4H-SiC [No. 186], F-on-C substitution (FC), 4H structure, off-center F_C(h) with charge -1 at 1 × 10²⁰ cm⁻³, phonon scattering by carriers excluded, direction-averaged | r2SCAN + T-matrix and Boltzmann transport (remark: this method missed its lab check on dopants that give free carriers; the defect's scattering is probably a little low) | lattice thermal conductivity at 300 K (with only the defect's force-constant change): 173 W/(m K)